Crystal; Functional; Remark; Hopping diffusion barrier in the easiest direction [eV]
isolated Au atom adsorbed on 1L-WS2 at +3% biaxial strain; rev-vdW-DF2; the same calculation in r2SCAN+rVV10 missed its lab check on barriers; 0.063